Computed values

Crystal  Case  Functional  Remark  Defect-induced ΔE_B(O 1s) (initial state, one atom 2.8 Å from the defect center, higher of 2 distinct values there) [eV]  Defect-induced initial-state O 1s CLS of a single atom at 2.9 Å from the centre of the defect [eV]  Defect-induced initial-state Ga 2p CLS of a single atom at 2.9 Å from the centre of the defect [eV]  Defect-induced initial-state In 3d CLS of a single atom at 3.2 Å from the centre of the defect [eV]  Defect-induced initial-state Ga 2p CLS of a single atom at 3.3 Å from the centre of the defect [eV]  Defect-induced initial-state Zn 2p CLS of a single atom at 3.4 Å from the centre of the defect [eV]
amorphous HfO2 on amorphous InGaZnO4  interstitial H (charge +1; 6.8 Å into the amorphous InGaZnO4 from the interface; nearest its centre are H at 0.0 Å, O at 1.0 Å and O at 2.1 Å) in a stack  PBEsol on HSE06 geometries  atoms' shifts narrowly missed their lab check; one small model of the interface  0.13  0.32  0.10  0.08  0.41  0.08